r²SCAN molecular dynamics predicts that the Si primary knock-on atom (PKA) in disilicon dinitride oxide (Si$_{2}$N$_{2}$O) (sinoite structure, c < b < a, PKA with 3 N and 1 O nearest neighbours, 200 atoms at 0 K, launch direction about 3° from a bond, pointing toward that neighbour, 3° from the closest bond, 97° from c, closest pass 0.1 Å to the O atom 1.6 Å ahead) has a maximum kinetic energy of any atom other than the PKA at a recoil energy of 32.6 eV of 18.4 eV and a maximum kinetic energy of any atom other than the PKA at a recoil energy of 35.7 eV of 20.6 eV.